DFT results

NaBaH3 in Pnma (element: H, temperature: 600, vacancies: 2) was studied in PET-MAD corrected by r²SCAN, by classical dynamics, where its log₁₀ D*(H) (value or upper bound, 600 K, 2% H vacancies, MD with a DFT-corrected MLIP) equals -5.34 cm²/s and its log₁₀ of the 600 K H ionic conductivity σ (H vacancy fraction 2%, may be an upper limit) equals -0.07 log₁₀ of S/cm.
Within PET-MAD corrected by r²SCAN, by classical dynamics, CsCl-type CsH in Pm-3m (element: H, temperature: 600, vacancies: 2) is found to have a log₁₀ D*(H) (value or upper bound, 600 K, 2% H vacancies, MD with a DFT-corrected MLIP) of -5.45 cm²/s and a log₁₀ of the 600 K H ionic conductivity σ (H vacancy fraction 2%, may be an upper limit) of -0.52 log₁₀ of S/cm.
Cs3SrH5 in P4/mmm (element: H, temperature: 600, vacancies: 2) was studied in PET-MAD corrected by r²SCAN, by classical dynamics, where its log₁₀ D*(H) (value or upper bound, 600 K, 2% H vacancies, MD with a DFT-corrected MLIP) equals -6.35 cm²/s, its log₁₀ of the 600 K H ionic conductivity σ (H vacancy fraction 2%, may be an upper limit) equals -1.69 log₁₀ of S/cm and its activation energy of hydrogen self-diffusion with 2% vacancies on the hydrogen sublattice from molecular dynamics with a DFT-corrected interatomic potential equals 0.35 eV.
Within PET-MAD corrected by r²SCAN, by classical dynamics, Sr2La3H13 in C2 (element: H, temperature: 600, vacancies: 2) is found to have a log₁₀ D*(H) (value or upper bound, 600 K, 2% H vacancies, MD with a DFT-corrected MLIP) of -5.14 cm²/s, a log₁₀ of the 600 K H ionic conductivity σ (H vacancy fraction 2%, may be an upper limit) of 0.32 log₁₀ of S/cm and an activation energy of hydrogen self-diffusion with 2% vacancies on the hydrogen sublattice from molecular dynamics with a DFT-corrected interatomic potential of 0.26 eV.